{"compound": "tetragonal TiTaMo2", "space_group": "No. 99", "method": "HISS", "density of states within about 0.4 eV of the Fermi energy [states/eV per atom]": 0.790}
{"compound": "tetragonal Nb2Ir9Rh", "space_group": "No. 123", "system": "Au_{Rh}, 1 of 4 replaced", "method": "DFT-PBEsol", "density of states within about 0.4 eV of the Fermi energy [states/eV per atom]": 0.759}
{"compound": "tetragonal Cu2InBi2Se2O4", "space_group": "No. 139", "system": "Ge_{In}, 1 of 4 replaced", "method": "r²SCAN+rVV10", "density of states within about 0.4 eV of the Fermi energy [states/eV per atom]": 0.213}
{"compound": "cubic Laves phase NbCr2", "system": "Ga_{Nb}, 1 of 8 replaced", "method": "DFT (r2SCAN)", "density of states within about 0.4 eV of the Fermi energy [states/eV per atom]": 0.798}
{"compound": "tetragonal ZrTaIr2", "space_group": "No. 123", "system": "Ru_{Ir}, 1 of 16 replaced", "method": "hybrid DFT (HSE06)", "density of states within about 0.4 eV of the Fermi energy [states/eV per atom]": 0.466}
{"compound": "rhombohedral PtCu3Al", "space_group": "No. 160", "system": "neutral Pt_{Al}, supercell of 35 atoms", "method": "WC", "density of states within about 0.4 eV of the Fermi energy [states/eV per atom]": 0.361}
{"compound": "monoclinic TaNb6C3N4", "space_group": "No. 8", "system": "neutral Ta_{Nb} (site 6 of 6), supercell of 42 atoms", "method": "hybrid DFT (HSE06)", "density of states within about 0.4 eV of the Fermi energy [states/eV per atom]": 0.380}
{"compound": "tetragonal NbRhCo2", "space_group": "No. 123", "method": "DFT (LDA)", "remark": "doubtful: the cells may differ in a second way, such as a distortion that only some of them made, so their differences needn't come from the stated change", "density of states within about 0.4 eV of the Fermi energy [states/eV per atom]": 1.000}
{"compound": "Sr3CuSn3", "space_group": "P-1", "system": "Ca substituting for Sr (14-fold site), 1 in 12", "method": "DFT (r2SCAN)", "density of states within about 0.4 eV of the Fermi energy [states/eV per atom]": 0.310}
{"compound": "CsCl-type RhIn", "system": "Hf_{Rh}, 1 of 16 replaced", "method": "r²SCAN+SOC", "density of states within about 0.4 eV of the Fermi energy [states/eV per atom]": 0.498}
{"compound": "triclinic Co5Ag3", "space_group": "No. 1", "method": "DFT-PBEsol", "density of states within about 0.4 eV of the Fermi energy [states/eV per atom]": 1.104, "spin polarisation in the vicinity of the Fermi level [%]": -71.85, "maximum site-projected spin moment [μB]": 1.751}
{"compound": "hexagonal Sc3RhCu2Al3", "space_group": "No. 189", "method": "DFT (r2SCAN)", "density of states within about 0.4 eV of the Fermi energy [states/eV per atom]": 0.665}
{"compound": "tetragonal Zr2TaRh", "space_group": "No. 123", "method": "hybrid DFT (HSE06)", "density of states within about 0.4 eV of the Fermi energy [states/eV per atom]": 0.664}
{"compound": "monoclinic Sc6SnSe5", "space_group": "No. 12", "system": "neutral V_{Se} (site 3 of 3), supercell of 36 atoms", "method": "hybrid DFT (HSE06)", "density of states within about 0.4 eV of the Fermi energy [states/eV per atom]": 0.425}
{"compound": "hexagonal TiGa6", "space_group": "No. 194", "method": "hybrid DFT (HSE06)", "density of states within about 0.4 eV of the Fermi energy [states/eV per atom]": 0.302}
{"compound": "tetragonal Ta5TiIn2", "space_group": "No. 139", "method": "SG4", "density of states within about 0.4 eV of the Fermi energy [states/eV per atom]": 0.750, "alloy formation enthalpy from the P4/mmm parent compounds Ti3In and Ta3In [meV per atom]": 53.37}